Simulation summary

We ran r2SCAN ΔSCF on r2SCAN+rVV10 geometries on a surface Zr atom (bonded to 6 O and H, and to Si of the adsorbate; 1.3 Å below the adsorbate-free surface's top heavy atom) beside reacted Si2H6 (split into SiH3 (on O) and SiH3 (on Zr)) on ZrO<sub>2</sub>(-111) (monoclinic, clean surface) (adsorption density 0.75 nm⁻²) (remark: its lab check passed, but had no case like this; its calibration, in a metal, may not carry over; other products may be lower; less sure, as electrons probably drifted into a level that the hole pulls down; less sure for a transition metal in a compound) and found that its Zr 3d5/2 core-electron binding energy (CEBE) from the adsorbate-free substrate's vacuum level on a scale anchored to one measured line is 186.71 eV.